We ran DD-r2SCANH with spin-orbit coupling on lutetium oxyfluoride in F-43m, no. 216 and found that its excess of the least direct gap over the band gap by DD-r2SCANH is 0.25 eV. When bismuth orthoborate in R3m, no. 160 is calculated with DFT-HSE06, the calculated band gap is 4.43 eV. We ran DFT-r2SCAN on Os1 Ta2 W1 in Fm-3m, no. 225 and found that its density is 18.73 g/cm³, its cohesive energy is 8.35 eV/atom and its states at Fermi level is 0.23 per eV per atom. When bromosilane in P21/c, no. 14 is calculated with r2SCAN+rVV10, the net moment is 0.00 μB/atom. When Cr2 O6 Re1 in P42/mnm, no. 136 is calculated with r2SCAN+U, the energy above competing phases is 11 meV/atom. We ran rev-vdW-DF2 on Ag1 P2 Sn2 in R-3m, no. 166 and found that its energy of formation is 0.07 eV/atom. We ran DFT-HSE06 on Ca1 I7 La1 Sr1 in C2/m, no. 12 and found that its calculated least direct gap is 3.38 eV. When La5Y2Rh3 in I213 is calculated with DFT-r2SCAN, the energy of formation is -0.54 eV/atom.